beta-Si3N4, nitrogen vacancy defect, charge q = +3, host site N (CN 3, d(N–Si) = 1.73 Å) by r2SCAN (remark: such values missed their lab check) -> initial-state N 1s binding-energy shift from the perfect crystal (mean over 2 atoms 2.8 Å from the defect's centre, the lower in value of 2 sorts there) 1.66 eV, initial-state N 1s binding-energy shift from the perfect crystal (mean over 3 atoms 2.8 Å from the defect's centre, the higher in value of 2 sorts there) 2.26 eV, initial-state N 1s binding-energy shift from the perfect crystal (mean over 6 atoms 2.9 Å from the defect's centre) 2.00 eV